First-principles data

Calculations on B at the Σ3 (111)[1-10] symmetric tilt grain boundary in bcc Mo (one solute atom per 0.69 nm²) with PBEsol (remark: the same calculation in r2SCAN missed its lab check) yield a segregation energy from an interstitial site in bulk Mo (negative if bound) (most stable site) of -2.78 eV.